r²SCAN+rVV10 shifted to the HSE06 gap gives rubidium calcium europium phosphide (Rb2CaEuP2) (P-4m2) a calculated absorption edge offset above E_g of 0.15 eV, a direct-transition absorption onset at α = 10 × 10⁴ cm⁻¹ of 2.01 eV, an absorption coefficient at 589 nm from direct transitions of 14 per μm and an ideal solar conversion efficiency of a 0.5 micron thick PV cell without phonon-assisted absorption of 26.7 %.